{"compound": "hydroxylated α-cristobalite SiO2(101) (single silanols, 4.9 OH/nm²)", "system": "band of the C-C stretch of CH bonded to two C and Hf (the lower in wavenumber of 2 such; one mode per cell) at the reacting site after the step O-Hf(C5H5)(NMe2)2* → O-HfH(C5H5)(NMe2)* + MeN=CH2 (earlier: HfCp(NMe2)3 binds at O-H and loses NMe2 as HNMe2), cell area 1.6 nm²", "method": "rev-vdW-DF2", "remark": "the product may have lower forms", "average length of the stretching bonds [Å]": 1.422}